Calculated properties

When Cs2NaTiF6 (cesium sodium titanium fluoride) (Fm-3m) is calculated with DFT-HSE06, the total magnetic moment per atom is 0.10 μB per atom.
When a (001)-cut slab of Ba2CoN2 (barium cobalt nitride) (about 13 Å thick (on the ordered crystal's own axes), with O for the outermost N) is calculated with DFT (LDA), the total magnetic moment per atom is 0.40 μB per atom.
We ran DFT-r2SCAN on the (110) face of Pt4NiAg intermetallic (P4/mmm) (3.9 Å film) and found that its total magnetic moment per atom is 0.32 μB per atom.
When the (110) face of MnFe2PtNi2 intermetallic (P4mm) (3.7 Å film) is calculated with DFT-HSE06 (remark: not the ground state; doubtful: the cells may be in different spin or electronic states, so their differences needn't come from the stated change), the total magnetic moment per atom is 2.15 μB per atom.
We ran optB88-vdW on the (010) face of NaNiO2 (sodium nickel oxide) (Pmmn) (6.8 Å film) and found that its total magnetic moment per atom is 0.08 μB per atom.
When inverse trirutile WCr2O6 is calculated with AM05 (remark: not the ground state), the total magnetic moment per atom is 0.67 μB per atom.
When a sheet of NiPSe3 (C2/m) (2 layers) is calculated with GAM (remark: not the ground state), the total magnetic moment per atom is 0.35 μB per atom.
We ran r²SCAN+rVV10 on the (10-10) surface of Rb2LiCrBr6 (P-3m1) (6.3 Å film) and found that its total magnetic moment per atom is 0.30 μB per atom.